{"formula": "Sn2Ge2AsS2Cl", "sg": "Pm", "xc": "rev-vdW-DF2", "me* [mₑ]": 0.56}
{"formula": "CaPbTi2O6", "sg": "P4mm", "case": "In substituting for Pb, 1 in 4", "xc": "PBE", "total magnetic moment per cell [Bohr magnetons]": 1, "largest local magnetic moment (spin contribution) [Bohr magnetons]": 0.182}
{"formula": "WGeSi", "sg": "I4mm, tetragonal", "case": "(100) facet, film thickness 6.5 Å", "xc": "PBEsol", "electronic density of states near the Fermi level (within about 0.2 eV) [states/eV per atom]": 0.737}
{"formula": "RuCoAl2", "sg": "R-3m, rhombohedral", "case": "substitutional zinc impurity at the cobalt site (Zn_Co), 1 in every 8 substituted", "xc": "LDA", "electronic density of states near the Fermi level (within about 0.4 eV) [states/eV per atom]": 0.483}
{"formula": "copper germanium selenide", "sg": "Cc, monoclinic", "case": "(010) facet, film thickness 17.6 Å", "xc": "r2SCAN", "remark": "doubtful: it includes the strain energy of another functional's geometry", "surface formation energy [J/m2]": 0.4}
{"formula": "ordered W0.5Mo0.5", "sg": "Cmmm, orthorhombic", "case": "(010) facet, film thickness 6.7 Å", "xc": "PBEsol", "average nearest-neighbor distance [Å]": 2.661, "geometric slab thickness excluding atomic radii [Å]": 4.297, "shortest interatomic distance [Å]": 2.660}
{"formula": "CdCuSe2", "sg": "R3m, rhombohedral", "case": "(11-20) facet, film thickness 4.0 Å", "xc": "PBE", "remark": "doubtful: it includes the strain energy of another functional's geometry", "surface formation energy [J/m2]": 0.2}
{"formula": "ordered NaTa0.5Nb0.5O3", "sg": "C2, monoclinic", "xc": "MACE-MPA-0 (machine-learned potential)", "largest normal-mode wavenumber at the simulation cell's Brillouin-zone center [cm-1]": 723.8}